compound, system, theory, remark, result
otherwise H-terminated Si(110), "cell's unreacted Si-H bonds (8, held in place) around the step PH3(g) → PH2* + H* (at two bonded surface atoms (bare Si and bare Si)), 1.3 nm² supercell", PBEsol Born charges, "not checked against measurements; the product may have lower forms; rough, from few k-points", "summed infrared intensity of their stretches (after the step, field normal to the surface) 50 km/mol"
α-cristobalite SiO2(101) with 4.9 single silanols per nm², "cell's unreacted O-H bonds (3, held in place) around the step O-H* + SiPh(OMe)3 → O-SiPh(OMe)2* + MeOH, 1.6 nm² cell", PBEsol Born charges, "not checked against measurements; rough, from few k-points", "summed infrared intensity of their stretches (before the step, field normal to the surface) 22 km/mol"